DFT results

Compound & System & Functional & Remark & Result \\
\hline
CH3CHC adsorbed on Si-terminated ZrSi2(021) (axes c < a < b) & - & rev-vdW-DF2 & - & net Bader charge of the adsorbate -1.26 e; work function change upon adsorption at one adsorbate per 0.92 nm² -0.49 eV; wavenumber of the stiffest harmonic adsorbate mode 3022 cm^-1 \\
amorphous phase of InGaZnO4 (3 K/ps quench) & O atom (bonded to 1 In, 2 Ga and 1 Zn; 3.33 Å from the defect) at interstitial H (charge -1; as a hydroxyl; nearest metals Ga at 2.4 Å, In at 2.5 Å, In at 2.8 Å, In at 3.2 Å and Zn at 3.3 Å) & r2SCAN & such values missed their lab check; a learned potential made the glass; it may ionize in a larger cell; metals trap two of the electrons, and in HSE06 such forms are almost never as stable as charge +1; includes a lasting rearrangement of the glass & ¹⁷O quadrupole coupling C_Q (eQV_zz/h) -1.43 MHz; electric field gradient asymmetry parameter 0.62 \\